Computed values

formula & symmetry & system & method & result \\
\hline
KAgO2 & Pmmm & -2% isotropic strain within the (001) plane & hybrid DFT (HSE06) & lattice constant a 2.914 Å; lattice constant b 3.595 Å; lattice constant c 5.958 Å; density 4.761 g/cm³; mean distance to the nearest neighbour 2.196 Å; shortest distance from O to its first shell of neighbours 1.984 Å \\
Sc2InS & R3m & - & mBEEF & energy of formation -1.22 eV per atom \\
In2Al4As5Sb & P3m1 & +1% biaxial strain in the (0001) plane, other dimensions held & hybrid DFT (HSE06) & mean electron mass 0.10 electron masses \\
Cr2OSBr2 & Pmmn & at 1 GPa & GW (G₀W₀@r²SCAN) & calculated band gap 2.18 eV \\
TaSn3S8 & P-3m1 & -1% isotropic strain within the (0001) plane & HSE06+D3(BJ) & density of states within about 0.4 eV of the Fermi level 0.122 states/eV per atom \\
CaRhO6Br & P312 & +2.4% isotropic strain within the (0001) plane & hybrid DFT (HSE06) & calculated band gap 2.40 eV \\
ordered K0.5Rb2.5AgBr2 & C2/m & -1.5% uniaxial strain parallel to [100] & hybrid DFT (HSE06) & calculated smallest direct gap 2.290 eV; energy relative to the unstrained cell 0.335 meV/atom; uniaxial stress, positive in tension -0.162 GPa \\
LaNi4Si & Cmmm & - & PBEsol+DMFT & largest lasting moment of a d shell in the paramagnet 0.071 μB; largest instantaneous moment of a d shell 1.010 μB; mass enhancement of the quasiparticles 1.315 \\